Calculations on a substitutionally disordered alloy of SrAs$_{1.5}$Ru$_{0.5}$O$_{6}$ (P-31m) with DFT (r2SCAN) yield a mixing energy of 9.9 meV/atom, an alloy interaction parameter of 0.238 eV per shared site and a net magnetic spin moment μ$_{spin}$ of 0.00 Bohr magnetons per atom. Calculations on a random alloy of Gd0.875Y0.125AlO3 (Pnma) with DFT (r2SCAN) yield a mixing energy of 0.7 meV/atom and a net magnetic spin moment μ$_{spin}$ of 0.00 Bohr magnetons per atom. Calculations on a substitutionally disordered alloy of Co$_{0.75}$Ru$_{0.25}$Si (P2$_{1}$3) with DFT (r2SCAN) yield a mixing energy of 29.0 meV/atom, an alloy interaction parameter of 0.309 eV per shared site, a net magnetic spin moment μ$_{spin}$ of 0.13 Bohr magnetons per atom and a relative volume of mixing ΔV$_{mix}$/V$_{Vegard}$ of 1.5 %. Calculations on a substitutionally disordered alloy of Mg$_{1.5}$Ni$_{0.5}$V$_{2}$O$_{7}$ (P2$_{1}$/c) with r²SCAN+U yield a mixing energy of 0.1 meV/atom, an alloy interaction parameter of 0.004 eV per shared site and a net magnetic spin moment μ$_{spin}$ of 0.00 Bohr magnetons per atom.